DFT results

transition state for diffusion of N into the Si/Ti-terminated C54-TiSi2(131) surface, axes a < b < c, the most weakly bound atom of an adsorbed layer of 9.5 N atoms/nm² (7 per cell), with the others left on the surface, between its most stable site up to 2.15 Å deep and that 2.15 to 4.3 Å deep by rev-vdW-DF2 (remark: the layer reconstructs the surface, and other reconstructions may be lower) -> h_N above the clean-surface top atomic plane -2.46 angstrom, distance between N and the closest Si atom 1.75 angstrom, distance between N and the closest Ti atom 1.94 angstrom, r(N···N) to the closest other N in the layer 3.26 angstrom, Bader net atomic charge Q(N) -2.07 e
N adsorbed on Si/Ti-terminated Ti5Si3(0001), most favorable site, 2.1 N atoms nm⁻² by rev-vdW-DF2 -> h_N above the clean-surface top atomic plane 0.74 angstrom, distance between N and the closest Ti atom 1.90 angstrom, Bader net atomic charge Q(N) -1.39 e